Within GGA-PBEsol, La2MgSc (Pmm2) is found to have a Poisson's ratio (Hill average) of 0.270, a longitudinal speed of sound in a polycrystal of 3.424 km/s, a transverse speed of sound in a polycrystal of 1.923 km/s and an elastic Debye temperature of 209.2 K.
In4LaY (F-43m) was studied in GGA-PBEsol, where its Poisson's ratio (Hill average) equals 0.281, its longitudinal speed of sound in a polycrystal equals 3.827 km/s, its transverse speed of sound in a polycrystal equals 2.112 km/s and its elastic Debye temperature equals 238.5 K.
Within GGA-PBEsol, Nb3HfCN3 (Pm-3m) is found to have a Poisson's ratio (Hill average) of 0.274, a longitudinal speed of sound in a polycrystal of 7.460 km/s, a transverse speed of sound in a polycrystal of 4.166 km/s and an elastic Debye temperature of 623.6 K.
Within MACE-MPA-0 (machine-learned potential), Co5In3 (Im-3m) is found to have a Poisson's ratio (Hill average) of 0.316, a longitudinal speed of sound in a polycrystal of 4.866 km/s, a transverse speed of sound in a polycrystal of 2.527 km/s and an elastic Debye temperature of 346.8 K.